Calculated properties

compound  symmetry  system  method  remark  ΔE_sub [eV]
ZnGePAs  R3m  Ga substitutional on Zn, 1 out of 7  PBE  -  -0.3
WGeSi  I4mm  Cr substitutional on W, 1 out of 9  PET-OMat-S (machine-learned potential)  -  0.2
TaSiC₂  P3m1  Sb substitutional on Ta (site 1 of 2), 1 out of 8  PBE  -  3.7
HfSe₂  P3̄m1  Sc substitutional on Hf, -1.5% (0001) epitaxial strain, dopant fraction 1/9  SevenNet-0 (machine-learned potential)  doubtful: it includes the strain energy of another functional's geometry  -0.2
Ge3Si13  P1  Al substituting for Si (site 4 of 13), 1 in 26  PBEsol  -  0.8
alpha-Hg₃S₂Cl₂  -  Se substitutional on S, 1 out of 8  r2SCAN+D3(BJ)  doubtful: it includes the strain energy of another functional's geometry  0.0
BaNa2S2  P-3m1  As substituting for S, 1 in 12  PBE  doubtful: it includes the strain energy of another functional's geometry  3.2
Ge₅C  I4̄m2  Ga substitutional on C, 1 out of 5  PET-MAD-S 1.6 (machine-learned potential)  -  -3.0
ordered Sc₀.₅Al₀.₅N  C2/m  C substitutional on N (next to 3 Al and 3 Sc), 1 out of 24  SevenNet-0+D3(BJ) (machine-learned potential)  -  3.3
CuSi2P3  P3m1  Se substituting for P (next to 4 Si), 1 in 12  PBE  -  1.1
Sc2GaN3  Immm  S substituting for N (site 1 of 2), 1 in 15  MACE-MPA-0 (machine-learned potential)  -  0.7
Be₂MnCo  Fm3̄m  Ru substitutional on Co, 1 out of 8  PBEsol  -  0.4
CdZn₅S₃Te₃  P3m1  Bi substitutional on Te (next to 1 Cd and 3 Zn), 1 out of 9  AM05  doubtful: it includes the strain energy of another functional's geometry  1.7
WMoS2Se2  P3m1  Nb substituting for W, 1 in 4  PBE+D3(BJ)  -  -0.8
A15 Nb₃Sn  Pm3̄n  Bi substitutional on Sn, 1 out of 8  LDA  doubtful: it includes the strain energy of another functional's geometry  0.8
ordered HfS₀.₅Se₁.₅  P3̄m1  As substitutional on S, 1 out of 6  SevenNet-l3i5+D3(BJ) (machine-learned potential)  -  2.3
Ge₂Sc₂Te₅  P3̄m1  Sn substitutional on Sc, 1 out of 8  SCAN  doubtful: it includes the strain energy of another functional's geometry  2.9
1H-CaAlSi  -  Ge substitutional on Si, 1 out of 8  PBE  -  -0.2
ZnSe  Imm2  P substitutional on Se, -0.75% (110) epitaxial strain, dopant fraction 1/16  PBEsol  -  1.8
VMo3Te8  Pm  P substituting for Te (site 4 of 8), 1 in 16  r²SCAN  doubtful: it includes the strain energy of another functional's geometry  0.4
CsBi2  Fd-3m  Mg substituting for Bi, 1 in 16  PET-MAD-S 1.6 (machine-learned potential)  -  0.0
NbPt₂Si₃  Pmc2₁  Hf substitutional on Nb, 1 out of 4  optB88-vdW  doubtful: it includes the strain energy of another functional's geometry  0.0
HfSiC₂  R3m  P substitutional on C (next to 1 Hf and 3 Si), 1 out of 14  r2SCAN+rVV10  doubtful: it includes the strain energy of another functional's geometry  -0.7
TiAl₂  Cmmm  Ta substitutional on Ti, 1 out of 12  PBE  doubtful: it includes the strain energy of another functional's geometry  0.5